Simulation summary

* hexagonal HfMnGaC in P6̄m2, no. 187, FM: DFT (LDA) (remark: doubtful) formation energy per atom -0.41 eV per atom
* monoclinic NbPtS₄ in P2/m, no. 10: rev-vdW-DF2 formation energy per atom -0.69 eV per atom